A (100)-oriented surface of C1 Ga1 Ti3 (space group P4/mbm) (film 8.7 angstroms in thickness) was studied in PET-OMAD-S (machine-learned potential) (remark: doubtful), where its surface energy equals 2.27 J/m2.

A (110)-oriented surface of Mo1 Ni2 Ru2 (space group I4mm) (film 7.4 angstroms in thickness) was studied in HISS, where its calculated band gap equals 0.00 eV.